At the DFT-HSE06 level, trigonal Cd3Zn5S6Te2 in P3m1, No. 156 ((0001)-plane biaxial strain: +1.6%) shows a calculated direct gap E_g,dir of 1.229 eV, a total energy per atom referenced to zero strain of 4.189 meV atom⁻¹ and an average of the two in-plane principal stresses (tension taken as positive) of 1.700 GPa.

At the DFT-HSE06 level, triclinic AgHg2InSe2S2 in P1, No. 1 shows a calculated VBM–CBM gap of 0.7 eV.

At the r2SCAN0 level, monoclinic Cu4Hf2Te5S in Cm, No. 8 shows a calculated direct gap E_g,dir of 1.806 eV.

According to MACE-MPA-0 (machine-learned potential), trigonal niobium molybdenum chromium nitride NbMo2CrN4 in P3m1, No. 156 has an atomic volume of 10 A^3/atom.

At the DFT-r2SCAN level, orthorhombic Mg3SSe2 in Immm, No. 71 shows a median energy of optical transitions of 6.684 eV.

At the PBEsol+DMFT level, monoclinic Co-Pd-Pt compound Co4PdPt3 in Cm, No. 8 (sheared by +1.5% between the [100] and [010] axes) shows a largest persistent d-electron local moment in the paramagnet of 1.430 μB, a largest instantaneous d-shell magnetic moment of 1.838 μB and a quasiparticle mass enhancement of 2.990.

According to PBEsol+DMFT, NiZn2In in P63/mmc (on the lattice of NiZn2Al) has a largest persistent d-electron local moment in the paramagnet of 0.000 μB, a largest instantaneous d-shell magnetic moment of 0.859 μB and a quasiparticle mass enhancement of 1.058.

At the DFT-HSE06 level, TiSn3O8 in Immm (-2% biaxial strain in the (001) plane) shows a conduction-band effective mass of 1.16 mₑ.